HSE06 ΔSCF on r²SCAN+rVV10 geometries run on amorphous Al2O3 with 7.2 OH groups/nm², surface Al atom (bonded to 5 O, and to N of the adsorbate; 1.8 Å below the adsorbate-free surface's top heavy atom) beside intact adsorbed Mo(NMe2)4, coverage 0.90 per nm² (remark: its lab check passed, but had no case like this; one small patch, and a learned potential made the glass; the surface is metastable, as it has a lower form; its calibration, in a metal, may not carry over; at best metastable, as a reacted form is lower) finished: aluminum 2p3/2 ionisation energy referred to the adsorbate-free surface's vacuum level after calibration against a single measured line = 79.44 eV